DFT results

| compound | case | theory | remark | E_b (>0 bound) vs. interstitial H at 5.7 Å in a-Si3N4, E_F at mid-gap of Al0.25Ga0.75N [eV] |
|---|---|---|---|---|
| N dangling bond + H, backed by two Si, near the interface of Si3N4 on polar Al0.25Ga0.75N faces | amorphous Si3N4 on Al0.25Ga0.75N(000-1) (N face), interface no. 2, 2.6 Å from the interface into the Si3N4 | HSE06 | one site in one model; a lower structure may be missing; not checked against measurements | 1.18 |